First-principles data

r2SCAN+rVV10 gives Rh(111) under a methylated silica monolayer that faces it with 4 metal-bound oxygens per Si8O12 cell (low-k model surface) (remark: not checked against measurements; an idealized interface; one of the cells came out magnetic) an energy gained as the hydroxylated monolayer bonds to the metal and releases H2 (positive if favorable) of 0.246 J/m².